First-principles data

HfNb2N3 (P-3m1) / PBE / density of states within about 0.2 eV of the Fermi level 0.408 states/eV per atom
delta-TiH2 / rev-vdW-DF2 / density of states within about 0.2 eV of the Fermi level 0.581 states/eV per atom / mean Fermi velocity 1.910 10⁵ m/s
MoZr2C2N (P3m1) / PW91 / density of states within about 0.2 eV of the Fermi level 0.368 states/eV per atom
TiW (Cmmm, #65) / r2SCAN / density of states within about 0.2 eV of the Fermi level 1.280 states/eV per atom / mean Fermi velocity 4.247 10⁵ m/s
Ti5NiBSi2 (Amm2), +1% biaxial strain in the (001) plane / WC / density of states within about 0.2 eV of the Fermi level 0.949 states/eV per atom / energy relative to the unstrained cell 2.618 meV/atom / mean in-plane stress, positive in tension 2.979 GPa
CuTlAsCl (P3m1, #156), at 2 gigapascals / rev-vdW-DF2 (remark: doubtful) / density of states within about 0.2 eV of the Fermi level 0.724 states/eV per atom / mean Fermi velocity 3.269 10⁵ m/s
PbCo2TiO6 (R3, #146) / PBEsol / density of states within about 0.2 eV of the Fermi level 0.767 states/eV per atom / largest spin moment on one atom 2.328 μB
fcc Cu, at 3 gigapascals / PBEsol / density of states within about 0.2 eV of the Fermi level 0.293 states/eV per atom / mean Fermi velocity 11.03 10⁵ m/s / melting point 1530 K; vs measured: Cu (cubic, Fm-3m) at ambient pressure: melting point = 1083.4 °C
Nb2InC MAX phase, +1.5% biaxial strain in (11-20), no Poisson relaxation / WC / density of states within about 0.2 eV of the Fermi level 0.476 states/eV per atom
Au2AgIn2 (P3m1, #156), +4.5% biaxial strain parallel to (0001) / PBE+D3(BJ) / density of states within about 0.2 eV of the Fermi level 0.379 states/eV per atom / energy relative to the unstrained cell 15.10 meV/atom / mean in-plane stress, positive in tension 0.933 GPa
FeBr2, sheet / PBEsol (remark: doubtful) / density of states within about 0.2 eV of the Fermi level 0.978 states/eV per atom
Ir2FeSn (Fm-3m) / LDA (VWN) / density of states within about 0.2 eV of the Fermi level 1.520 states/eV per atom / mean Fermi velocity 1.705 10⁵ m/s / spin polarisation near the Fermi level -70.35 % / largest spin moment on one atom 2.917 μB
ZrS (P4/nmm, #129) / PBE / density of states within about 0.2 eV of the Fermi level 0.638 states/eV per atom / mean Fermi velocity 5.094 10⁵ m/s
HfPtGe2 (Pmn2_1, #31), -2% biaxial strain parallel to (001) / PBE / density of states within about 0.2 eV of the Fermi level 0.380 states/eV per atom / energy relative to the unstrained cell 7.804 meV/atom / mean in-plane stress, positive in tension -3.510 GPa
HfZrTiS6 (P3m1) / PBEsol / density of states within about 0.2 eV of the Fermi level 0.355 states/eV per atom
ScAg2Mg (Fm-3m, #225), -3.6% biaxial strain parallel to (110) / PBEsol / density of states within about 0.2 eV of the Fermi level 0.646 states/eV per atom / mean Fermi velocity 5.123 10⁵ m/s / energy relative to the unstrained cell 27.35 meV/atom / mean in-plane stress, positive in tension -7.080 GPa